First-principles data

| Crystal | Space group | System | measured | Theory | one-shot GW gap Eg to which the spectrum is adjusted [eV] |
|---|---|---|---|---|---|
| perovskite CaO3Ti | Pnma | gap: G0W0, wavelength: 589, thickness: 500 | band gap = 3.5 eV (perovskite, approximate) | G₀W₀@r²SCAN | 4.24 |